Formula, Space group, Theory, Result
ScIr3B2, P6/mmm, DFT (r2SCAN), stiffness coefficient c11 457 GPa; stiffness coefficient c12 169 GPa; stiffness coefficient c13 174 GPa; stiffness coefficient c33 512 GPa; stiffness coefficient c44 151 GPa
KLuP2O7, P2_1/c, DFT (r2SCAN), stiffness coefficient c11 49.1 GPa; stiffness coefficient c12 21.6 GPa; stiffness coefficient c13 17.7 GPa; stiffness coefficient c22 94.3 GPa; stiffness coefficient c23 14.9 GPa; stiffness coefficient c33 102 GPa